DFT results

| Crystal | Space group | Case | Method | Result | lab value |
|---|---|---|---|---|---|
| Ge2Ga2Te5 | R3m | +1.5% biaxial strain in the (0001) plane | rev-vdW-DF2 | unit-cell edge length a 4.157 Å; unit-cell parameter c 50.01 Å; density 6.142 g/cc; average distance from each atom to its closest neighbor 2.830 Å; shortest Ge nearest-neighbour distance 2.811 Å; out-of-plane strain normal to (0001) -1.543 % | - |
| Ga4Al4NP7 | Cm | - | PBE | unit-cell edge length a 24.95 Å; b-axis length 3.823 Å; unit-cell parameter c 6.583 Å; density 3.279 g/cc; average distance from each atom to its closest neighbor 2.271 Å; β angle of the conventional unit cell 94.91 deg | - |
| MnFeGe2 | P6/mmm | (0001) plane strained biaxially by +1% | LDA | unit-cell edge length a 4.945 Å; unit-cell parameter c 7.836 Å; density 7.686 g/cc; average distance from each atom to its closest neighbor 2.430 Å; shortest Ge nearest-neighbour distance 2.419 Å; largest Ge–ligand distance in the first coordination shell 2.473 Å | - |
| W2TeO9 | Cmmm | -3.6% uniaxial strain parallel to [100] | PBE | unit-cell edge length a 7.166 Å; b-axis length 12.89 Å; unit-cell parameter c 3.830 Å; density 6.001 g/cc; average distance from each atom to its closest neighbor 1.898 Å; shortest Te nearest-neighbour distance 1.915 Å | - |
| ordered Mg0.75Zn0.25F2 | Pmmm | - | PBEsol | unit-cell edge length a 3.077 Å; b-axis length 6.572 Å; unit-cell parameter c 6.588 Å; density 3.618 g/cc; average distance from each atom to its closest neighbor 1.991 Å | - |
| TiWZn6 | P4/mmm | (001) plane strained biaxially by +1% | LDA | unit-cell edge length a 3.812 Å; unit-cell parameter c 7.543 Å; density 9.455 g/cc; average distance from each atom to its closest neighbor 2.681 Å; shortest Zn nearest-neighbour distance 2.680 Å; largest Zn–ligand distance in the first coordination shell 2.695 Å | - |
| BeGeS3 | R3m | (0001) plane strained biaxially by -1.6% | PBE+D3(BJ) | unit-cell edge length a 3.368 Å; unit-cell parameter c 27.64 Å; density 3.263 g/cc; average distance from each atom to its closest neighbor 2.217 Å; shortest S nearest-neighbour distance 1.944 Å; largest S–ligand distance in the first coordination shell 2.400 Å | - |
| CoCu2 | I4/mmm | - | PBEsol | unit-cell edge length a 2.459 Å; unit-cell parameter c 11.03 Å; density 9.265 g/cc; average distance from each atom to its closest neighbor 2.459 Å; shortest Co nearest-neighbour distance 2.459 Å; largest Co–ligand distance in the first coordination shell 2.520 Å | - |
| SnGe2N4 | R3m | (0001) plane strained biaxially by +1.6% | PBE | unit-cell edge length a 6.165 Å; unit-cell parameter c 14.95 Å; density 6.481 g/cc; average distance from each atom to its closest neighbor 2.021 Å; shortest N nearest-neighbour distance 1.975 Å; largest N–ligand distance in the first coordination shell 2.171 Å | - |
| beta-quartz GeO2 | - | - | LDA | unit-cell edge length a 5.351 Å; unit-cell parameter c 5.910 Å; density 3.556 g/cc; average distance from each atom to its closest neighbor 1.739 Å; shortest O nearest-neighbour distance 1.739 Å; largest O–ligand distance in the first coordination shell 1.739 Å | GeO2 (amorphous, glass): density = 3.65 g/cm³ |
| CeCuSnH | P-3m1 | - | PBE | unit-cell edge length a 4.388 Å; unit-cell parameter c 8.597 Å; density 7.491 g/cc; average distance from each atom to its closest neighbor 2.192 Å | - |
| CuSnF6 | R-3 | - | PBEsol | unit-cell edge length a 5.183 Å; unit-cell parameter c 13.86 Å; density 4.576 g/cc; average distance from each atom to its closest neighbor 1.993 Å; shortest Sn nearest-neighbour distance 1.992 Å; largest Sn–ligand distance in the first coordination shell 1.992 Å | a = 5.13, c = 13.82 Å (LiSbF6 type) |
| W2Mo2SeTe7 | Pm | (001) plane strained biaxially by -1% | PBE+D3(BJ) | unit-cell edge length a 6.220 Å; b-axis length 3.417 Å; unit-cell parameter c 13.60 Å; density 8.835 g/cc; average distance from each atom to its closest neighbor 2.690 Å; shortest W nearest-neighbour distance 2.534 Å | - |
| HfSnS2Se2 | P3m1 | (0001) plane strained biaxially by -2.4% | PBE+D3(BJ) | unit-cell edge length a 3.615 Å; unit-cell parameter c 12.03 Å; density 6.334 g/cc; average distance from each atom to its closest neighbor 2.588 Å; shortest S nearest-neighbour distance 2.529 Å; largest S–ligand distance in the first coordination shell 2.570 Å | - |
| GaInAsSb | C2/m | under 2 GPa pressure | PBEsol | unit-cell edge length a 5.891 Å; b-axis length 5.584 Å; unit-cell parameter c 6.019 Å; density 7.256 g/cc; average distance from each atom to its closest neighbor 2.792 Å; shortest Ga nearest-neighbour distance 2.792 Å | - |
| ZrWMo4N6 | P3m1 | -2.4% uniaxial strain parallel to [1-100] | PBEsol | unit-cell edge length a 2.818 Å; unit-cell parameter c 17.24 Å; density 10.25 g/cc; average distance from each atom to its closest neighbor 2.152 Å; shortest Mo nearest-neighbour distance 2.124 Å; largest Mo–ligand distance in the first coordination shell 2.199 Å | - |
| Eu3Pr4Ir3 | P63mc | - | PBE+U | unit-cell edge length a 10.40 Å; unit-cell parameter c 6.543 Å | - |
| HfMoN | P3m1 | - | PBEsol | unit-cell edge length a 3.126 Å; unit-cell parameter c 4.760 Å; density 11.89 g/cc; average distance from each atom to its closest neighbor 2.143 Å | - |
| BaMnZn2 | P4/mmm | spins ferromagnetic | PBE | unit-cell edge length a 3.412 Å; unit-cell parameter c 7.559 Å; density 6.096 g/cc; average distance from each atom to its closest neighbor 2.832 Å | - |
| PdCo2RuGe2 | P-6m2 | at 10 GPa | PBE | unit-cell edge length a 4.170 Å; unit-cell parameter c 5.103 Å; density 10.17 g/cc; average distance from each atom to its closest neighbor 2.442 Å; shortest Co nearest-neighbour distance 2.510 Å; largest Co–ligand distance in the first coordination shell 2.734 Å | - |
| GeSi3O8 | P2/m | - | PBE | unit-cell edge length a 4.303 Å; b-axis length 2.757 Å; unit-cell parameter c 8.631 Å; density 4.621 g/cc; average distance from each atom to its closest neighbor 1.809 Å; β angle of the conventional unit cell 90.23 deg | - |
| PtCu4 | Immm | +1.6% biaxial strain in the (001) plane | PBEsol | unit-cell edge length a 2.707 Å; b-axis length 3.577 Å; unit-cell parameter c 12.79 Å; density 12.05 g/cc; average distance from each atom to its closest neighbor 2.489 Å; shortest Pt nearest-neighbour distance 2.588 Å | - |
| Sr2Pb2ZrSnTi2O12 | I4mm | - | PBEsol | unit-cell edge length a 5.651 Å; unit-cell parameter c 16.28 Å; density 6.947 g/cc; average distance from each atom to its closest neighbor 2.093 Å; shortest Ti nearest-neighbour distance 1.811 Å; largest Ti–ligand distance in the first coordination shell 2.060 Å | - |
| MoSiC2 | P-4m2 | - | PBE | unit-cell edge length a 3.144 Å; unit-cell parameter c 4.805 Å; density 5.178 g/cc; average distance from each atom to its closest neighbor 1.949 Å | - |